Computed values

| compound | method | remark | activation barrier from the separately adsorbed reactants [eV] |
|---|---|---|---|
| reaction CHCHCHCHCCHC* + O* → CHCCHCHCCHC* + OH* on the Ru(10-11) surface | optB88-vdW//rev-vdW-DF2 | the same calculation in rev-vdW-DF2 missed its lab check | 1.43 |